We ran LDA on Mg4S3Te [R3m] and found that its average volume per atom is 24.8 Å^3/atom.
When In3Ga4P6As [R3m] is calculated with r2SCAN+D3(BJ), the calculated Eg (direct) is 1.159 eV.